Simulation summary

gaseous propionic acid (EtCOOH), C atom (bonded to 2 O and C), molecule in vacuo by all-electron r2SCAN ΔSCF on r2SCAN+rVV10 geometries -> C 1s binding energy shift relative to C bonded to 4 H in gas-phase CH4 4.08 eV
hydroxylated α-cristobalite SiO2(101) (single silanols, 4.9 OH/nm²), C atom (bonded to 3 H and C; one of 3 alike) of intact adsorbed Al(OEt)3, 0.61 nm⁻² coverage by PBEsol ΔSCF on r2SCAN+rVV10 geometries (remark: not checked against measurements) -> core-level C 1s binding-energy shift (relative to C bonded to 3 H and C in gaseous Al(OEt)3) -0.46 eV
bare GaN(10-10), C atom (bonded to 3 F and C; one of 2 alike) of intact adsorbed hexafluoroacetylacetone (enol), coverage 1.01 per nm² by r2SCAN ΔSCF on r2SCAN+rVV10 geometries (remark: not checked against measurements; at best metastable, as a reacted form is lower; less sure, as electrons probably drifted into a level that the hole pulls down) -> ΔBE(C 1s) relative to the C bonded to 3 F and C in gaseous hfacH, average of 2 such atoms -2.02 eV, final-state (screening) part of the C 1s shift (relative to C bonded to 3 F and C in gaseous Hhfac, a mean over 2 such atoms) -1.39 eV
clean m-HfO2(001), C atom (bonded to 3 H and Si; one of 3 alike) of intact adsorbed SiMe3(NMe2), 0.95 nm⁻² coverage by r2SCAN ΔSCF on r2SCAN+rVV10 geometries (remark: not checked against measurements; the surface is metastable, as it has a lower form; a bond of the surface opens) -> ΔBE(C 1s) vs. C bonded to 3 H and 1 Si in Me3SiNMe2(g) 0.01 eV, initial-state component of the C 1s chemical shift with respect to C with one Si and 3 H neighbours in N,N-dimethyltrimethylsilylamine vapour 1.18 eV, C 1s binding energy shift due to final-state screening (reference: carbon attached to 3 H and one Si in an isolated SiMe3(NMe2) molecule) -1.17 eV
nitrided SiO2 on the (0001) and (000-1) faces of 4H-SiC, C atom (bonded to 4 Si at 1.78 to 1.87 Å; 2.7 Å from the defect's centre; 1.6 Å into the 4H-SiC from the interface at the Si face (0001) of 4H-SiC) at interstitial H (charge +1; 1.1 Å into the amorphous SiO2 from the interface at the Si face (0001) of 4H-SiC) in a stack by PBEsol ΔSCF on HSE06 geometries (remark: atoms' shifts narrowly missed their lab check; one small model of the interface) -> change in the same atom's C 1s binding energy on introducing the defect 1.48 eV, initial-state part of the defect-induced C 1s BE shift (same atom, with vs. without the defect) 1.59 eV, final-state relaxation contribution to the C 1s BE shift vs. the same atom with no defect -0.11 eV
4H-SiC in P63mc, Ge on Si's site next to Ge on Si's site, 4H polytype, charge 0, on the Si site with 4 C at 1.89 to 1.90 Å, atom: C with 2 Si at 1.86 to 1.87 Å and 2 Ge at 1.94 to 1.95 Å, 1.9 Å from the defect by r2SCAN ΔSCF (remark: such values missed their lab check) -> C 1s core-level shift relative to the same site in the perfect crystal 0.07 eV, ΔE_B(C 1s) relative to the perfect-crystal C site average 0.10 eV, initial-state component of the carbon 1s XPS chemical shift, referenced to the same crystallographic site in the defect-free host 0.25 eV, screening contribution to the C 1s binding-energy shift with respect to the corresponding site in the pristine crystal -0.18 eV
clean (0001) surface of β-Si3N4, C atom (in CH3; bonded to 3 H, and to Si of the surface) of reacted Pt(MeCp)Me3 (split into C9H15Pt (on N and Si) and H (on N)), 0.67 nm⁻² coverage by PBEsol ΔSCF on r2SCAN+rVV10 geometries (remark: not checked against measurements; the surface is metastable, as it has a lower form; other products may be lower) -> core-level C 1s binding-energy shift (relative to C bonded to 3 H and Pt in gaseous Pt(MeCp)Me3) 0.65 eV
hydroxylated monoclinic ZrO2(-111) surface (4.5 bridging OH/nm²), C atom (in C16H41HfN4; bonded to 2 H, N and C; one of 8 alike) of reacted Hf(NEt2)4 (turned into C16H41HfN4 (with H from the slab, on O)), 0.56 nm⁻² coverage by PBEsol ΔSCF on r2SCAN+rVV10 geometries (remark: not checked against measurements; other products may be lower) -> core-level C 1s binding-energy shift (relative to C bonded to 2 H, N and C in gaseous Hf(NEt2)4, a mean over 8 such atoms) -0.40 eV
hydroxylated α-Al2O3(0001) surface with 15.3 bridging OH groups per nm², C atom (in a molecule with no bond to the surface; bonded to 3 H and C) of intact adsorbed SiMe3(OEt), 0.73 nm⁻² coverage by HSE06 ΔSCF on r2SCAN+rVV10 geometries (remark: not checked against measurements) -> core-level C 1s binding-energy shift (relative to C bonded to 3 H and C in gaseous SiMe3(OEt)) -0.81 eV
hydroxylated anatase TiO2(001), with 4.7 terminal OH per nm², C atom (in C6H15O3Ti; bonded to H, O and 2 C; one of 2 alike) of the adsorbed product of the step O-Ti(OiPr)3* + H2O → O-Ti(OH)(OiPr)2* + iPrOH (earlier: Ti(OiPr)4 binds at O-H and loses OiPr as iPrOH), coverage 0.78 per nm² by HSE06 ΔSCF on r2SCAN+rVV10 geometries (remark: not checked against measurements; the real surface's full reconstruction is left out; the product may have lower forms) -> core-level C 1s binding-energy shift (relative to C bonded to H, O and 2 C in gaseous Ti(OiPr)4) -0.17 eV
bare Pt(111) slab, C atom (in C3NiO3; bonded to O and Ni, and to Pt of the surface; one of 2 alike) of the adsorbed product of the step Ni(CO)4 → Ni(CO)3* + CO*, 0.94 nm⁻² coverage by RPBE ΔSCF on r2SCAN+rVV10 geometries (remark: not checked against measurements; the program warned about the relaxation's electronic state; the product may have lower forms) -> C 1s BE shift (adsorbate-free surface WF added, ref. C bound to O and Ni in Ni(CO)4 gas) -2.32 eV
bare Ir(111) slab, C atom (in C4H10AlO; bonded to H, O and 2 C) of the adsorbed product of the step AlMe2(OiPr) → AlMe(OiPr)* + Me*, 0.98 nm⁻² coverage by RPBE ΔSCF on r2SCAN+rVV10 geometries (remark: not checked against measurements; the product may have lower forms) -> core-level C 1s binding-energy shift (relative to C bonded to H, O and 2 C in gaseous AlMe2(OiPr), after adding the adsorbate-free surface's work function) -0.78 eV